Simulation summary

Within r²SCAN, RbMnTe₂ (#119) is found to have a transport spin polarisation Pt of 100 %, a smallest principal plasma frequency of 1.51 eV, an intraband plasma frequency maximised over crystal directions of 2.45 eV, a ρλ product of 44.6 10⁻¹⁶ Ω m², a resistivity × electron MFP, best axis of 35.7 10⁻¹⁶ Ω m² and a product of bulk resistivity and mean free path along the least favourable axis of 88.9 10⁻¹⁶ Ω m².
Within r²SCAN, MnFe₇ (#166) is found to have a transport spin polarisation Pt of 53 %, a smallest principal plasma frequency of 4.89 eV, an intraband plasma frequency maximised over crystal directions of 5.66 eV, a ρλ product of 10.7 10⁻¹⁶ Ω m², a resistivity × electron MFP, best axis of 8.7 10⁻¹⁶ Ω m² and a product of bulk resistivity and mean free path along the least favourable axis of 12.1 10⁻¹⁶ Ω m².